Calculated properties

the reaction Si2Cl6* → 2 SiCl3* on Si-terminated CoSi2(111) precovered with 1.3 iPr-amd per nm², 1.49 nm² cell, iPr-amd: N,N'-diisopropylacetamidinate
functional: RPBE//rev-vdW-DF2
remark: only an estimate, as no saddle converged
transition-state energy relative to the gas-phase reactant: 3.74 eV

Si$_2$H$_6$(ad) → SiH$_3$SiH$_2$(ad) + H(ad) on Co/Si-terminated CoSi(100) precovered with 8.5 × 10¹⁴ Cl atoms/cm², 1.17 nm² cell
functional: r2SCAN+rVV10//rev-vdW-DF2
remark: the same calculation in rev-vdW-DF2 missed its lab check on clean surfaces' barriers; the layer rearranges into a higher form than its reference, and a lower one may exist; the slab's lower magnetic state isn't used
transition-state energy relative to the gas-phase reactant: 0.66 eV

elementary step Ir(CH$_2$CHCH$_2$)$_3$* → Ir(CH$_2$CHCH$_2$)$_2$(CH$_2$CCH$_2$)* + H* on CH$_2$CHCH$_2$-covered Ir(111) with 1.9 preadsorbed CH$_2$CHCH$_2$ per nm², 1.61 nm² cell
functional: optB88-vdW//rev-vdW-DF2
remark: the same calculation in rev-vdW-DF2 missed its lab check on clean surfaces' barriers; any barrier to entering the layer is left out
transition-state energy relative to the gas-phase reactant: -0.66 eV

bond cleavage in CH$_3$CH(CH$_3$)OH* to yield CH$_3$CH(CH$_2$)OH* and H* on Rh(111) with an acetylacetonate adlayer of 1.9 ligands nm⁻², 1.57 nm² cell, acac: acetylacetonate
functional: optB88-vdW//rev-vdW-DF2
remark: the same calculation in rev-vdW-DF2 missed its lab check on clean surfaces' barriers; any barrier to entering the layer is left out
transition-state energy relative to the gas-phase reactant: -0.32 eV

reaction Ru(cymene)(chd)* → Ru(cymene)* + chd* on Ru(0001) precovered with 3.8 NH per nm², 1.59 nm² cell, chd: 1,3-cyclohexadiene, cymene: p-cymene
functional: r2SCAN+rVV10//rev-vdW-DF2
remark: the same calculation in rev-vdW-DF2 missed its lab check on clean surfaces' barriers; the path may rise further; any barrier to entering the layer is left out; only an estimate, as no saddle converged
transition-state energy relative to the gas-phase reactant: -0.18 eV

reaction Al(N(CH3)2)3* → Al(N(CH3)2)2* + N(CH3)2* on Al-terminated θ-CuAl2(001) precovered with 2.2 Me-amd per nm², 1.83 nm² cell, Me-amd: N,N'-dimethylacetamidinate
functional: rev-vdW-DF2
remark: this method missed its lab check on clean surfaces' barriers; the layer has a lower arrangement that the search missed; the layer rearranges into a higher form than its reference, and a lower one may exist; any barrier to entering the layer is left out
transition-state energy relative to the gas-phase reactant: -0.70 eV

the reaction Mo(C6H6)2* → Mo(cyclo[CCHCHCHCHCH])(C6H6)* + H* on Si-terminated tetragonal MoSi2(112) precovered with 4.8 H per nm², 1.65 nm² cell
functional: optB88-vdW//rev-vdW-DF2
remark: the same calculation in rev-vdW-DF2 missed its lab check on clean surfaces' barriers; the surface itself rearranges; any barrier to entering the layer is left out
transition-state energy relative to the gas-phase reactant: 0.04 eV

the reaction SiHCl3* → SiCl3* + H* on Si-terminated IrSi(011) (axes b < a < c) precovered with 19.1 Ir per nm², 1.57 nm² cell
functional: optB88-vdW//rev-vdW-DF2
remark: the same calculation in rev-vdW-DF2 missed its lab check on clean surfaces' barriers; further bonds break past the saddle
transition-state energy relative to the gas-phase reactant: -0.43 eV

elementary step MoF$_5$* → MoF$_4$* + F* on CO-covered Mo(110) with 10.7 preadsorbed CO per nm², 1.12 nm² cell
functional: r2SCAN+rVV10//rev-vdW-DF2
remark: the same calculation in rev-vdW-DF2 missed its lab check on clean surfaces' barriers; any barrier to entering the layer is left out
transition-state energy relative to the gas-phase reactant: -1.40 eV

the reaction ScCp2Cl* → ScCpCl* + (Cp)* on Al/Sc-terminated Al3Sc(111) precovered with 10.3 H per nm², 2.03 nm² cell
functional: optB88-vdW//rev-vdW-DF2
remark: the same calculation in rev-vdW-DF2 missed its lab check on clean surfaces' barriers; any barrier to entering the layer is left out; DFT didn't follow the whole path
transition-state energy relative to the gas-phase reactant: -0.36 eV

reaction Ru(tmm)(CO)3* → Ru(CO)3* + tmm* on Al/Ru-terminated RuAl(110), tmm: trimethylenemethane
functional: rev-vdW-DF2
remark: this method missed its lab check; DFT didn't follow the whole path
transition-state energy relative to the gas-phase reactant: -2.87 eV

the reaction SiH(CH3)3* → SiH(CH3)2* + CH3* on Pt(111)
functional: RPBE//rev-vdW-DF2
remark: it probably has a faster way to split
transition-state energy relative to the gas-phase reactant: 1.61 eV

the reaction Si2H6* → SiH3SiH2* + H* on Si-terminated C54-TiSi2(111) precovered with 10.3 CH3 per nm², 1.36 nm² cell
functional: rev-vdW-DF2
remark: this method missed its lab check on clean surfaces' barriers; the layer has a lower arrangement that the search missed; the surface itself rearranges; counts from the reactant's rearranged layer; may include a further rebuilding of the surface; the barrier may be too low, as DFT didn't follow the whole path
transition-state energy relative to the gas-phase reactant: 2.04 eV

dissociation SiHCl$_3$* → SiCl$_3$* + H* on the mixed Ru/Si-terminated RuSi(110) surface (CsCl structure) precovered with 16.5 Ru atoms per nm², 0.97 nm² cell
functional: optB88-vdW//rev-vdW-DF2
remark: the same calculation in rev-vdW-DF2 missed its lab check on clean surfaces' barriers; the program warned about an electronic state; the saddle is mainly another motion than the bond's breaking
transition-state energy relative to the gas-phase reactant: -0.62 eV